Calculated properties

With PBEsol ΔSCF on r2SCAN+rVV10 geometries, we obtain for a surface Hf atom (bonded to 6 O, and to N of the adsorbate; 1.8 Å below the adsorbate-free surface's top heavy atom; one of 2 alike) beside the adsorbed product of the step O-Hf(C5H5)(NMe2)2* + O3 → O-Hf(NMe2)2(C5H5O3)* (earlier: HfCp(NMe2)3 binds at O-H and loses NMe2 as HNMe2) on hydroxylated (-111) surface of monoclinic HfO2 with 2.3 terminal and 2.3 bridging OH groups per nm² (at a coverage of 0.76/nm²) (remark: its lab check passed, but had no case like this; its calibration, in a metal, may not carry over; the product may have lower forms; less sure for a transition metal in a compound) a Hf 4f7/2 BE (vs. E_vac of the adsorbate-free surface, one-point calibration to experiment) of 20.93 eV.
Calculations on the reaction SiBr* + H* → HBr* + Si* on Si-terminated C54-TiSi2(111) with harmonic transition-state theory on RPBE//rev-vdW-DF2 (remark: the surface itself rearranges; only an estimate, as no saddle converged) yield a log10 of the site-normalized backward rate constant in s⁻¹ at unit coverages, 300 °C of 7.9.
With PBE0-D3(BJ)//ωB97X-D3(BJ), we obtain for gaseous YI3 (name: yttrium triiodide) (remark: not checked against measurements; probably a little low, as the bonds to iodine come out too short) a VEA of 1.67 eV and an anion VDE of 1.87 eV.
With ωB97M-V without VV10//ωB97X-D3(BJ), we obtain for gaseous ZrMeCl3 (name: trichloro(methyl)zirconium) (remark: not checked against measurements) an orientationally averaged static electronic polarizability of 14.4 Å3.
Calculations on an In atom (bonded to 5 O; 3.90 Å from the defect) at interstitial H (charge -1; as H on metal; nearest metals In at 1.7 Å, In at 2.4 Å, In at 3.1 Å, Zn at 3.3 Å and Zn at 3.6 Å) in amorphous oxide with a metal composition of In:Ga:Zn = 4:2:3 with DFT (r2SCAN) (remark: such values missed their lab check, which had only other elements; a learned potential made the glass; usually not the lowest form at this charge) yield a ¹¹⁵In NMR quadrupolar coupling parameter C_Q of -215 MHz and a ηQ of 0.77.
With HSE06-D3(BJ)//r2SCAN+rVV10, we obtain for the reaction Cl* + H* → HCl(g) (recombinative desorption) at the two atoms of one dimer (Ge-Cl and Ge-H) on otherwise H-covered Si(001)-2×1, with its top two layers of Ge (surface cell area 2.36 nm²) (remark: not checked against measurements) an overall reaction energy, products separated of 2.10 eV, a pre-desorption reaction energy (to adsorbed products) of 1.76 eV and a ΔE_des of the gaseous product of 0.34 eV.
Calculations on the gas-phase reaction SiI3OCH(CH3)2 → CH3CHCH2 + SiI3OH with CCSD(T)//PBE0-D3(BJ) (remark: not checked against measurements) yield an enthalpy of reaction at 298 K of 72.5 kJ/mol.
With RPBE at r2SCAN's lattice, we obtain for a defect pair of Hf-site Sr and H at an interstitial site in ordered Hf0.5Zr0.5O2 (#7) (polar orthorhombic phase, Hf and Zr in alternate (001) planes, charge -3, C1 symmetry, local vibrational mode: the highest of 3) a vibrational frequency in the harmonic approximation of 1457 1/cm.
Calculations on a wurtzite AlN(0001) capacitor with short-circuited Mo(110) electrodes (12 cation planes thick, bcc Mo strained to fit the film, abrupt single-domain model, planes counted from the interface that the polarization points away from) with r2SCAN+rVV10 (remark: not checked against measurements) yield a layer-resolved density of states at EF for cation layer 7 of 8.2e-07 per eV per cation, a layer-resolved density of states at EF for cation layer 8 of 4.9e-06 per eV per cation, a layer-resolved density of states at EF for cation layer 9 of 5.4e-05 per eV per cation, a layer-resolved density of states at EF for cation layer 10 of 0.00049 per eV per cation, a layer-resolved density of states at EF for cation layer 11 of 0.0040 per eV per cation and a layer-resolved density of states at EF for cation layer 12 of 0.024 per eV per cation.
With RPBE//rev-vdW-DF2, we obtain for the reaction Co(tmeda)Cl2(g) + 8 SiH2Cl2(g) → CoSi2(s) + tmeda(g) + 6 SiHCl3(g) + 5 H2(g) (tmeda: tetramethylethylenediamine) (remark: this method missed its lab check, putting depositions too far uphill) an electronic energy change of the reaction, ΔE of -2.21 eV, a Gibbs free energy of reaction at 200 °C and 1 bar partial pressure of each gas of -3.62 eV, a Gibbs free energy of reaction at 300 °C and 1 bar partial pressure of each gas of -3.86 eV and a Gibbs free energy of reaction at 400 °C and 1 bar partial pressure of each gas of -4.11 eV.
Calculations on CHC* on Si-terminated Mo3Si(110) with RPBE//rev-vdW-DF2 (remark: the same calculation in rev-vdW-DF2 missed its lab check) yield a ΔE_form (ref. CH4(g) and H2(g)) of 3.57 eV.
With RPBE//rev-vdW-DF2, we obtain for CHCHCHCC* dissociation into CHCHCH* and C2* on the Ni/Si-terminated NiSi(111) surface an activation barrier relative to the adsorbed reactant of 1.61 eV.
With DFT (r2SCAN), we obtain for O-site As in cuprous oxide (#224) (remark: this charge state isn't settled) a dNN(As–Cu) at q = +1 of 2.18 Å and a distance of the As atom from the lattice site, charge +1 of 0.51 Å.
With ωB97X-D3(BJ), we obtain for the transition state of the gas-phase abstraction Ir(MeCp)(chd) + CH3 → Ir(cyclo[C(CH2)CHCHCHCH])(chd) + CH4 (doublet path; chd: 1,3-cyclohexadiene) an absolute frequency of the imaginary mode of 1786 1/cm, a sum of Hirshfeld charges on the atoms of the first reactant of 0.01 e and an excess of spin-up over spin-down electrons on the first reactant's atoms of 0.48.
Calculations on Al on Zr's site in Al3Zr (I4/mmm) (D023 structure) with RPBE + dilute-defect thermodynamics with r2SCAN vibrations (remark: not checked against measurements) yield a log10 ceq (per lattice site) at 400 °C, stoichiometric composition of -12.5, a lg cd at thermal equilibrium, 400 °C, +0.2 at.% Al off stoichiometry, cd per lattice site of -2.9 and a lg cd at thermal equilibrium, 400 °C, +0.2 at.% Zr off stoichiometry, cd per lattice site of -20.2.
Calculations on a free pair of neutral chlorine and tellurium atoms (lowest electronic state found, head-on collision, vs. center-of-mass energy) with scalar-relativistic ωB97M-V (remark: not checked against measurements) yield an apsis of the collision at 1 eV of 1.842 Å, an apsis of the collision at 3 eV of 1.767 Å, an apsis of the collision at 10 eV of 1.612 Å, an apsis of the collision at 30 eV of 1.402 Å, an apsis of the collision at 100 eV of 1.114 Å and an apsis of the collision at 300 eV of 0.837 Å.
With PBE0-D3(BJ)//ωB97X-D3(BJ), we obtain for the gas-phase dissociative electron attachment e⁻ + TiCpBr3 → TiCpBr2 + Br⁻ (remark: not checked against measurements) a thermochemical threshold Eth(0 K) of -0.35 eV.
Calculations on Zr-site Si in m-zirconia (total spin moment of 1 μB in the -1 charge state and 0 μB in the -2 charge state) with hybrid DFT (HSE06) yield an ε(−1/−2) − Ev of 4.86 eV and an Ec − ε(−1/−2) of 0.43 eV.
With DFT (r2SCAN), we obtain for Mg-Zr co-doped wurtzite AlN with 8.33% Mg and 8.33% Zr on the cation sites ((0001) film, biaxial strain ε = -1%, one quasi-random cation arrangement in an Al40Mg4Zr4N48 cell) (remark: not checked against measurements) an open-circuit longitudinal sound velocity along the c axis of 10.06 km/s.
Calculations on Ga adsorbed on free-standing single-layer GaS with hybrid DFT (HSE06) (remark: such values missed their lab check) yield an ε(+1/0) − Ev of 2.51 eV, a donor ionization energy (+1/0) of 0.73 eV, an absolute (+1/0) transition level (vacuum level = 0) of -4.27 eV, an acceptor ionization energy (0/−1) of 2.63 eV, an Ec − ε(0/−1) of 0.60 eV and an absolute (0/-1) transition level (vacuum level = 0) of -4.14 eV.
Calculations on single Ag atom on defective monolayer h-BN (free-standing, single N vacancy) (at the top of the penetration barrier) with r2SCAN+rVV10 yield a z coordinate relative to the sheet's mid-plane of 1.21 Å, an atoms-in-molecules (AIM) charge on Ag of -0.01 e, an atomic moment of silver by Hirshfeld analysis of 0.00 μ_B, a net spin magnetization of 0 μ_B, a nearest-neighbour Ag–B distance of 2.00 Å and a deformation energy, E_def, of the 2D sheet of 5.90 eV.
Calculations on Sb migration by the interstitial mechanism in 4H-SiC (P63mc) (path: the lowest for long-range travel within one plane, charge +3) with DFT (PBEsol) (remark: a rival form or path lies close; not checked against measurements) yield an activation volume for migration (positive when the barrier increases with pressure) of 1.8 Å3, a slope of migration energy vs. tensile biaxial strain in the (001) plane of -99 meV/%, a lower limit over orientations of the slope of hopping barrier versus tensile strain, uniaxial loading along [100] of -87 meV/% and a (∂Em/∂ε)_max over orientations, uniaxial stress along [100], tension positive of 57 meV/%.
Calculations on yttrium–oxygen bond rupture by the combined action of HF and H3O⁺ in water for the Y(OH)2(H2O)–OSi(OH)3 cluster representing yttrium silicate (with 3 extra explicit solvent waters and 1 molar etchant (already assembled), an alternative to the lowest-lying pathway found, new ligand first attaches to the metal center) with r2SCAN-D4/SMD//B3LYP-D4 (remark: this method missed its lab check; the metal has fewer neighbors than in many solids, so may react far more easily than its film; the metal may hold too few waters; ωB97M-V's barriers on metals are below measured ones; forms with a further bridge, which can be much lower, were left out) yield a free energy of activation ΔG_act (25 °C, max. rise from reactants or any prior minimum) of 48.5 kJ/mol.
With r2SCAN with HSE06 band edges, we obtain for Al-site W in ordered Ga0.125Al0.875N (#8) (alloy with ordered site occupancy, 4b crystallographic site with 4 adjacent nitrogen atoms, 1.89 Å away on average) (remark: a charge may not be stable) a lowest stable charge state of -2 e.
With optB88-vdW//rev-vdW-DF2, we obtain for the reaction 20 NiSi2(s) + Ni(iPr-dad)2(g) → Si3N4(s) + 21 NiSi(s) + 16 SiC(s) + 16 H2(g) (iPr-dad: 1,4-diisopropyl-1,4-diazabutadiene) (remark: this method missed its lab check, putting depositions too far uphill) an electronic energy change of the reaction, ΔE of -16.44 eV, a Gibbs free energy of reaction at 200 °C and 1 bar partial pressure of each gas of -27.04 eV, a Gibbs free energy of reaction at 300 °C and 1 bar partial pressure of each gas of -28.51 eV and a Gibbs free energy of reaction at 400 °C and 1 bar partial pressure of each gas of -30.01 eV.
With hybrid DFT (HSE06), we obtain for interstitial H in a stack of monoclinic HfO2(010) between W(110) electrodes with 5.6 more O per nm² (d = 1.3 Å from the electrode's outermost plane, interface 1, 9.4×10¹³ cm^-2) (remark: one site in one model; only its sign was checked against measurements) a change in n-type Schottky barrier height, ΔSBH_n (positive with rising EWF) of -0.03 eV.
With DFT (LDA), we obtain for (Ga, Mo) co-doped anatase TiO2 (2 Ga_Ti + 1 Mo_Ti in 16 f.u.) (space group P-4m2, lowest-energy configuration sampled, fully relaxed at zero pressure, a ≤ b in the parent anatase frame) (remark: the same calculation in r2SCAN+rVV10 missed its lab check) a wavenumber of the soft transverse optical phonon polarised along a of 253 1/cm, a frequency of the soft mode polarized along b of 253 1/cm, a c-axis soft-mode frequency of 334 1/cm, a fractional soft-mode contribution to ε_ion along a of 0.47, a fraction of the b-axis ionic permittivity due to the soft mode of 0.47 and a Δε_soft/ε_ion along c of 0.45.
Calculations on the reaction O-H* + MoO2Cl2 → O-MoO2Cl* + HCl at a full inhibitor layer of (dimethylamino)trimethylsilane (bound by SiMe3(NMe2) + H* → SiC3H9* + C2H7N; 2.7 per nm²), less one molecule per cell, on non-crystalline Al2O3 with 7.2 surface OH groups per square nanometer (1.11 nm² slab cell, gas phase at 10 Pa) with transition-state theory on optB88-vdW//r2SCAN+rVV10 (remark: not checked against measurements; one patch of a glass that a learned potential made; the slab has a lower form; with estimated vibrations) yield a log10 of the net rate per site in s⁻¹ at 250 °C, ignoring competing reactions of 4.2, a log10 of the net rate per site in s⁻¹ at 400 °C, ignoring competing reactions of 4.2 and a log10 of the net rate per site in s⁻¹ at 550 °C, ignoring competing reactions of 4.0.
With PBEsol on r2SCAN geometries, we obtain for Ta-site Mo in tantalum nitride (#187) (remark: not checked against measurements) a heat of solution of molybdenum (references: bulk Mo and bulk Ta) of 1.35 eV.
With DD-r2SCAN + one-dimensional multiphonon theory with HSE06 coupling, we obtain for Ga-site Os in IGZO (#10) (ordered cations, spin moment of 2 μB in the +3 charge state and 1 μB in the +2 charge state) (remark: the carrier changes its orbital on the way; other routes probably dominate; the repulsion is overstated; such values missed their lab check badly, and real capture can be far faster) a direct multiphonon hole capture cross-section at 300 K, charge state +2 of 1.4e-23 cm².
With r2SCAN + T-matrix and Boltzmann transport, we obtain for Zn at an interstitial site in c-silicon (+1 charge state with 1 unpaired e⁻, excluding scattering by free carriers) (remark: this method missed its lab check on dopants that give free carriers; leaves out scattering by the defect's spin or reorientation) a phonon thermal conductivity at 300 K and a defect density of 1 × 10¹⁷ cm⁻³ of 164 W m⁻¹ K⁻¹, a κL at 300 K with 1 × 10¹⁸ defects/cm³ of 159 W m⁻¹ K⁻¹, a phonon thermal conductivity at 300 K and a defect density of 1 × 10¹⁹ cm⁻³ of 134 W m⁻¹ K⁻¹, a lattice heat conductivity for 1 × 10²⁰ defects per cubic centimetre at 300 K of 77.4 W m⁻¹ K⁻¹ and a κph (T = 300 K, n_def = 1 × 10²¹ cm⁻³) of 28.9 W m⁻¹ K⁻¹.
Calculations on Mo at an interstitial site in corundum-type gallium oxide with r2SCAN with HSE06 band edges (remark: a lower state may be missing; less sure for a partly filled d or f shell; an unsure finite-size correction; the host's gap may be too narrow; the guest may have taken a host atom's site) yield an ε(+6/+5) − Ev of 1.43 eV, an Ec − ε(+6/+5) of 3.21 eV, an ε(+5/+4) − Ev of 1.92 eV, an Ec − ε(+5/+4) of 2.72 eV, an ε(+4/+3) − Ev of 2.72 eV and an Ec − ε(+4/+3) of 1.91 eV.